DFT-PBEsol gives a tetragonal dicopper sulfide(001) slab (10.4 Å film) an ionization energy of 4.6 eV.
DFT-PBEsol gives a SnSi2Ge3(11-20) slab (space group P3m1) (4.1 Å film, hydrogen-capped) an ionization energy of 5.0 eV.
HSEsol predicts that a (11-20) film of CdGeN2 (about 8 Å thick (on the ordered crystal's own axes), with Zn for the outermost Cd) (remark: doubtful: the step to a band edge, which was taken from another method's bands, may not hold here) has an ionization energy of 5.9 eV.
PBE0@PBE gives a wurtzite SiGe(10-10) slab (10.3 Å film, hydrogen-capped) an ionization energy of 5.1 eV.
DFT-PBE gives the (11-20) surface of AlBN2 (space group R3m) (8.6 Å film) an ionization energy of 5.0 eV.
HSE06@PBE gives a GaAlO3(10-11) slab (space group R-3) (8.1 Å film) an ionization energy of 8.6 eV.
DFT-PBEsol predicts that a (010) slab of hafnium(IV) silicate (HfSiO4) (space group Cmmm) (9.8 Å film) has an ionization energy of 6.8 eV.
When CsI (Pm-3m) is measured, the ionisation energy is 6.45 eV (photoelectric threshold). HSE06+D3(BJ) predicts that a NaCl-type caesium iodide(001) slab (15.6 Å film) has an ionization energy of 6.1 eV.
vdW-DF predicts that a SnSi2(100) slab (space group Imma) (4.0 Å film, hydrogen-capped) has an ionization energy of 5.0 eV.
DFT-PBE predicts that a (110) slab of vacancy-ordered double perovskite caesium hexachloroplumbate(IV) (7.7 Å film) has an ionization energy of 7.3 eV.
DFT-PBEsol gives a (001)-oriented slab of titanium(IV) oxide (TiO2) (about 14 Å thick, with S for the outermost O) an ionization energy of 7.2 eV.
DFT (LDA) gives a two-dimensional crystal of SnPtSSe3 (remark: doubtful) an ionization energy of 5.8 eV.
HSE06@PBE predicts that an InAlN2(010) slab (space group Pmc21) (11.5 Å film) has an ionization energy of 6.0 eV.
PBEsol+D3 predicts that a (001) slab of cesium monoxide (Cs2O) (space group Pnnm) (10.5 Å film) has an ionization energy of 1.0 eV.
DFT-PBEsol predicts that a (010) slab of dialuminum triselenide (Al2Se3) (space group Cc) (6.7 Å film) has an ionization energy of 5.8 eV.
DFT (LDA) gives a sheet of SnGePCl (space group Pmn21) (1 layer) an ionization energy of 5.7 eV.